First-principles data

| Compound | Space group | Theory | Remark | ΔEf [eV/atom] |
|---|---|---|---|---|
| In2CS | R3m, rhombohedral | GGA-PBEsol | doubtful: it includes the strain energy of another functional's geometry | 0.26 |